- BaAu2InBi [I-4m2], (100) surface, 7.0 Å film: HISS+SOC (remark: doubtful: it includes the strain energy of another functional's geometry) surface energy σ 0.59 J m⁻²
- Ba2Pt2Al (10-10) [R-3m], 3.8 Å thick film: HSE06 (remark: doubtful: it includes the strain energy of another functional's geometry) surface energy σ 0.53 J m⁻²